DFT results

HSE06 hybrid DFT predicts that tetragonal AgNi₂VS₄ in P-42m has a net magnetization of 0.25 μB per atom.
r2SCAN meta-GGA predicts that orthorhombic PdNO₂Cl₆ in Cmmm (P = 1.5 GPa) has a net magnetization of 0.10 μB per atom.